{"formula": "In3 Se4", "sg": "R-3m", "xc": "r²SCAN+rVV10", "energy per unit area required to peel a layer from the bulk [meV/Å^2]": 18.2, "E_exf (no vdW term) [meV/Å^2]": 3.3}
{"formula": "ilmenite-type ZnTiO3", "sg": "R-3", "xc": "r²SCAN+U+rVV10", "magnetic moment per atom [μ_B/atom]": 0.00}
{"formula": "Cs2 Sb2 Si1", "sg": "Ibam", "xc": "r²SCANh", "ΔH_f [eV/atom]": -0.47}
{"formula": "Ca1 Hf3 N5 Sc1", "sg": "C2/m", "xc": "PBEsol", "shear modulus [GPa]": 168, "elastic modulus [GPa]": 404}